DFT results

Calculations on VMoNb2S8 (Pmm2, no. 25) with rVV10 yield a unit-cell parameter a of 3.307 angstrom, a length of lattice vector b of 12.21 angstrom and a c lattice constant of 5.723 angstrom.
Calculations on Al3Ga4InP8 (Pm, no. 6) with r²SCAN yield a unit-cell parameter a of 6.755 angstrom, a length of lattice vector b of 7.803 angstrom and a c lattice constant of 6.760 angstrom.